At the r2SCAN+rVV10 level, Rb$_4$Tl$_2$PbHg$_8$CdS$_{16}$ (F222) shows a formation energy of -0.53 eV atom⁻¹.

At the hybrid DFT (HSE06) level, Mg$_7$OsMo$_{16}$O$_{56}$ (P1) shows a formation energy of -2.08 eV atom⁻¹.

According to r2SCAN+rVV10, GdCuHg$_7$Zn$_7$Se$_8$S$_8$ (Cm) has a formation energy of -0.61 eV atom⁻¹.

In experiments on Y2Zr2O7 (Fm-3m), the formation enthalpy is -3.8838 eV/atom (298 K). According to r2SCAN+rVV10, pyrochlore yttrium zirconate has a formation energy of -3.84 eV atom⁻¹.